First-principles data

Formula, Space group, Case, Functional, Remark, Net spin on the atom (in its Voronoi cell) [electrons]
diamond cubic Si, Fd3̄m, "Mn substitutional (Mn_Si), charge 0, spin 3/2, about C3v symmetry, nucleus: Si with 4 Si at 2.34 to 2.36 Å, 5.92 Å from the atom with the most spin, mean of 3 alike", DD-PBE0 on HSE06 geometries, may be spin-contaminated, 0.010